Sr2CaF6 [P-3m1], neutral Sr vacancy, 36-atom cell by DFT-LDA → total magnetic moment per cell 2 μ_B, maximum site-projected spin moment 0.195 μ_B
cubic SrF2 [Fm-3m], In substituting for Sr, 1 in 8 by DFT-LDA → total magnetic moment per cell 0.927 μ_B, maximum site-projected spin moment 0.346 μ_B
MgSiO₃ [C2/m], neutral F at an interstitial site (Fᵢ), 30 atoms/cell by GGA-PBE (remark: doubtful) → total magnetic moment per cell 0.500 μ_B, maximum site-projected spin moment 0.210 μ_B
Li₆ZnCl₈ [Fm-3m], neutral F at an interstitial site (Fᵢ), 30 atoms/cell by GGA-PBE → total magnetic moment per cell 1 μ_B, maximum site-projected spin moment 0.389 μ_B
CdTe [P3m1], Bi-for-Te substitution (Bi_Te), 1 in every 18 substituted by GGA-PBEsol (remark: doubtful) → total magnetic moment per cell 0.499 μ_B, maximum site-projected spin moment 0.104 μ_B
NiO [R-3m], Cu substituting for Ni, 1 in 14 by GGA-PBE → total magnetic moment per cell 1.002 μ_B, maximum site-projected spin moment 1.347 μ_B
Bi₂Ti₄O₁₁ [C2/m], Pb-for-Bi substitution (Pb_Bi), 1 in every 4 substituted by DFT-LDA (remark: doubtful) → total magnetic moment per cell 0.333 μ_B, maximum site-projected spin moment 0.065 μ_B
In₅AlP₆ [P3m1], neutral P vacancy (V_P) (site 3 of 6), 36 atoms/cell by GGA-PBE (remark: doubtful) → total magnetic moment per cell 0.334 μ_B, maximum site-projected spin moment 0.021 μ_B
α-Si₃N₄, C-for-N substitution (C_N) (site 4 of 4), 1 in every 16 substituted by GGA-PBEsol → total magnetic moment per cell 0.999 μ_B, maximum site-projected spin moment 0.355 μ_B
Be3ZnO4 [I-42m], neutral Zn vacancy, under +0.5% of biaxial strain in the (001) plane, 32-atom cell by SCAN → total magnetic moment per cell 2 μ_B, maximum site-projected spin moment 0.426 μ_B
ordered W₀.₅Mo₀.₅PCl [P3m1], neutral P vacancy (V_P) (next to 3 Mo), 24 atoms/cell by DFT-LDA (remark: doubtful) → total magnetic moment per cell 0.001 μ_B, maximum site-projected spin moment 0.000 μ_B
ordered Ge₀.₇₅Si₀.₂₅O₂ [C2/m], Bi-for-Ge substitution (Bi_Ge) (site 2 of 2), Bi doping level: 16.7% by GGA-PBEsol (remark: doubtful) → total magnetic moment per cell 0.485 μ_B, maximum site-projected spin moment 0.120 μ_B
β-Mn2V2O7 [C2/m], Ti substituting for V, 25% Ti by GGA-PBE → total magnetic moment per cell 19 μ_B, maximum site-projected spin moment 4.298 μ_B
NaBiTi₂O₆ [R3], Nb-for-Ti substitution (Nb_Ti) (6-fold site), Nb doping level: 25% by GGA-PBEsol (remark: doubtful) → total magnetic moment per cell 0.261 μ_B, maximum site-projected spin moment 0.059 μ_B
ordered TiCl₁.₅Br₁.₅, Ru-for-Ti substitution (Ru_Ti) in a sheet, 1 in every 8 substituted by GGA-PBE → total magnetic moment per cell 6 μ_B, maximum site-projected spin moment 0.774 μ_B
AlP [I-4m2], Pb substituting for Al, under -2% of biaxial strain in the (001) plane, 1 in 16 by r²SCAN (remark: doubtful) → total magnetic moment per cell 0.926 μ_B
Cd₃Zn₃S₄Se₂ [P3m1], Al-for-Zn substitution (Al_Zn) (next to 4 S), 1 in every 9 substituted by GGA-PBE (remark: doubtful: the moment doesn't fit the electron count, so bands are partly filled on this k-mesh) → total magnetic moment per cell 0.523 μ_B, maximum site-projected spin moment 0.029 μ_B
BN, C-for-N substitution (C_N) in a sheet, 1 in every 16 substituted by GGA-PBE → total magnetic moment per cell 1 μ_B, maximum site-projected spin moment 0.284 μ_B
alpha-cristobalite SiO₂ [P4₁2₁2], Ga-for-Si substitution (Ga_Si), 1 in every 8 substituted by GGA-PBE → total magnetic moment per cell 0.998 μ_B, maximum site-projected spin moment 0.122 μ_B
ordered NaCl₀.₇₅Br₀.₂₅ [Immm], neutral Br vacancy (V_Br), (100)-oriented, in-plane biaxial strain of -0.75%, supercell size 32 atoms by r²SCAN+rVV10 → total magnetic moment per cell 1 μ_B, maximum site-projected spin moment 0.013 μ_B
ordered In₀.₆Ga₀.₄As₀.₆Sb₀.₄ [Cm], neutral antisite In on the Sb sublattice (In_Sb) (next to 4 In), 30 atoms/cell by r²SCAN (remark: doubtful) → total magnetic moment per cell 0.445 μ_B, maximum site-projected spin moment 0.069 μ_B
ordered Ge₀.₂₅Si₀.₇₅O₂ [Cmmm], neutral Si vacancy (V_Si) (site 1 of 2), 24 atoms/cell by GGA-PBEsol (remark: doubtful: the moment doesn't fit the electron count, so bands are partly filled on this k-mesh) → total magnetic moment per cell 3.657 μ_B, maximum site-projected spin moment 0.444 μ_B
InN [F-43m], neutral In vacancy (V_In), 32 atoms/cell by GGA-PBEsol → total magnetic moment per cell 3.052 μ_B
NiGa₂S₄, neutral Ga vacancy (V_Ga) in a sheet, 28 atoms/cell by GGA-PBE → total magnetic moment per cell 4.999 μ_B, maximum site-projected spin moment 1.042 μ_B